Calculated properties

[DFT-PBE] CuRhAl in Pmmm, no. 47: polycrystalline transverse sound velocity = 2.686 km s⁻¹, θ_D^el = 353.1 K